When monoclinic Ca1 Pt1 Si1 (P2₁/c) (relaxed using the r2SCAN functional, b the shortest axis and c the longest) is calculated with r2SCAN+SOC, the product ρλ of resistivity and mean free path (constant mean free path, from the conductivity's mean over directions) is 39.2 ×10⁻¹⁶ Ω m².
We ran r2SCAN+rVV10 on zinc-blende-type AlN alloyed with La at a cation fraction of 25% (relaxed lattice parameters and positions (zero stress), one Al₃₆La₁₂N₄₈ SQS, no configurational averaging) (remark: not checked against measurements) and found that its energy relative to the wurtzite phase is 101.2 meV per formula unit.